Formula; Space group; Case; Functional; Remark; Result
InGaZnO4; P2/m; In on Zn's site, with its cations ordered, in its lowest form at each charge; DD-r2SCAN; not checked against measurements; "charge-state +1 relaxation volume, Fermi level pinned to the valence band edge 8.5 Å3; trace of the relaxation volume tensor for q = +1, EF at the CBM 12.2 Å3; biaxial strain coefficient of the formation energy ((001) plane, tensile strain positive) in charge state +1, Fermi energy at the valence-band maximum 12 meV/%; strain sensitivity of the charged-state formation energy at the VBM, q = +1, uniaxial tensile stress along [100], signed per unit tensile strain -12 meV/%"
hexagonal gallium mononitride; P63mc; edge-type threading dislocation, Burgers vector 1/3⟨11-20⟩, line along [0001], glide plane (1-100), core structure: 8 ring, dipole array with cores 18 Å apart; r2SCAN meta-GGA; not checked against measurements; "E_core (rc = b) 1.067 eV/Å; dislocation energy per unit length, including core and elastic contributions 2.413 eV/Å; prelogarithmic energy factor 0.793 eV/Å; dislocation excess volume per unit length 1.6 Å³/Å"
dissociative ionization of gaseous IrH2Cl2 into IrHCl2 + H⁺ + 2 e⁻ by electron impact; -; -; CCSD(T)//ωB97X-D3(BJ); not checked against measurements; Eth (thermochemical, 0 K) 16.33 eV
In-Zn-O in the amorphous phase (In:Zn at. ratio 2:1); -; "H atom (of a hydroxyl; nearest O at 0.976 and 1.90 Å; its O has In at 2.14 Å (which has 6 O), In at 2.17 Å (6 O)) at interstitial H (charge -1; as a hydroxyl; nearest metals In at 2.5 Å, In at 2.8 Å, In at 2.8 Å, In at 3.1 Å and In at 3.4 Å)"; r2SCAN meta-GGA; "such values missed their lab check, which had only other elements; a learned potential made the glass; metals trap two of the electrons, and in HSE06 such forms are almost never as stable as charge +1; includes a lasting rearrangement of the glass"; "²H quadrupolar coupling constant (C_Q) 0.262 MHz; quadrupole asymmetry parameter η 0.05"
a-SiO2 on a-InGaZnO4 (model 2); -; model's only O atom bonded to two Ga and one In in the amorphous InGaZnO4 in a stack; PBEsol on HSE06 geometries; "atoms' shifts narrowly missed their lab check; one small model of the interface"; initial-state O 1s core-level shift relative to the mean line inside amorphous InGaZnO4 -0.41 eV
gas-phase ion-pair formation e⁻ + ReO2Me → Re(O)Me⁺ + O⁻ + e⁻; -; -; r2SCAN-D4//ωB97X-D3(BJ); "not checked against measurements; a ground state's spin is unsure"; Eth (thermochemical, 0 K) 13.80 eV
O-covered Ru(0001) (4.0 O atoms per nm² on the terrace); -; etch step *RuO + *O → RuO2(g) (the Ru is an adatom, and takes O from the terrace), simulation cell with a 1.01 nm² cross-section parallel to the surface; rev-vdW-DF2//r2SCAN+rVV10; not checked against measurements; reaction energy to the adsorbed products, before desorption 0.18 eV
amorphous indium gallium zinc oxide with an atomic ratio of In:Ga:Zn = 5:1:3; -; "Zn atom (bonded to 4 O; 2.66 Å from the defect) at an O vacancy holding two H (charge +2; as one H on metal and a hydroxyl; the missing O was bonded to 3 In and 1 Ga; nearest metals Ga at 1.8 Å, In at 2.3 Å, In at 2.3 Å, In at 2.3 Å and In at 3.5 Å)"; r2SCAN meta-GGA; "such values missed their lab check; a learned potential made the glass; the sign means little, as η is near 1"; "QCC C_Q for Zn-67 17.3 MHz; quadrupole asymmetry parameter η 0.99"
bare α-quartz SiO2(0001), closed by siloxane bridges; -; etch step (*O)4Si + HF(g) + HF(g) → (*O)3SiF + *OH + HF(g) (HF breaking the Si-O back bond, with a second HF as the proton's relay), computational cell spanning 1.44 nm² in the surface plane; rev-vdW-DF2//r2SCAN+rVV10; "not checked against measurements; includes a rearrangement after desorption"; energy required to desorb the volatile reaction product -0.35 eV
hexagonal tungsten monocarbide; P-6m2; WC-type, (0001)[1-100] shear, other stress components relaxed; r2SCAN meta-GGA; -; G (small strain) 318 GPa
In-Zn-O in the amorphous phase (In:Zn at. ratio 1:5); -; "O atom (bonded to 4 Zn; 2.97 Å from the defect) at interstitial H (charge -1; as H on metal; nearest metals Zn at 1.6 Å, Zn at 1.9 Å, Zn at 2.4 Å, Zn at 2.4 Å and Zn at 2.9 Å)"; HSE06 on r2SCAN geometries; "such values missed their lab check; a learned potential made the glass; usually not the lowest form at this charge"; electric quadrupole coupling constant C_Q of the O-17 nucleus -2.07 MHz
H-covered GaP(001)-2×2; -; reaction P2(g) → P2* (adsorption of a growth species), one H on each dimer, 1.18 nm² cell; r2SCAN+rVV10; its k-points omit Γ, so the gap may be too wide; "highest occupied level of the slab (before adsorption, relative to vacuum) -5.05 eV; lowest unoccupied level of the slab (before adsorption, relative to vacuum) -3.16 eV; highest occupied level of the slab (with the molecule adsorbed, relative to vacuum) -5.14 eV; lowest unoccupied level of the slab (with the molecule adsorbed, relative to vacuum) -3.95 eV"
HN(CH3)2/β-Mo2N(001) (mixed Mo/N termination); -; -; r2SCAN+rVV10//rev-vdW-DF2; the same calculation in rev-vdW-DF2 missed its lab check on binding energies; "free energy of adsorption with harmonic vibrational contributions at 200 °C and 10 Pa -0.31 eV; free energy of adsorption with harmonic vibrational contributions at 300 °C and 10 Pa -0.05 eV; free energy of adsorption with harmonic vibrational contributions at 400 °C and 10 Pa 0.20 eV"
4H-SiC; P63mc; interstitial Si, net spin 1 μB at charge +1 and 0 μB at charge 0; r2SCAN meta-GGA; "a lower state was found; one charge is never the lowest (negative U)"; "configuration-coordinate difference ΔQ between the q = +1 and q = 0 equilibrium geometries 0.89 amu^½ Å; largest single-atom relaxation between charge states +1 and 0 0.07 angstrom"
aqueous cleavage of the Ti-N bond of Ti(OOH)(OH)2-NHTi(OH)3 (a cluster model of titanium nitride in peroxide) by F⁻; -; extra explicit waters: 3, etchant: 1 M, path: new group binds to the metal first; B3LYP-D4/C-PCM; "this method missed its lab check; the metal has fewer neighbors than in many solids, so may react far more easily than its film; the metal may hold too few waters; ωB97M-V's barriers on metals are below measured ones; forms with a further bridge, which can be much lower, were left out"; increase in Gibbs energy at 25 °C across the pair of points setting the barrier in ωB97M-V 24.3 kJ/mol
gaseous Al(MeCp); -; name: (methylcyclopentadienyl)aluminium; ωB97X-D3(BJ); -; "Al partial atomic charge (Hirshfeld) 0.07 e; Hirshfeld charge on the MeCp ligand -0.07 e"